We ran r2SCAN on Ni at the Σ5 (210)[001] symmetric tilt grain boundary in bcc Mo (1.13 solute atoms per nm²) (remark: this method missed its lab check) and found that its min. E_seg, E(most stable segregation site) − E(most stable site in bulk Mo) is -1.54 eV.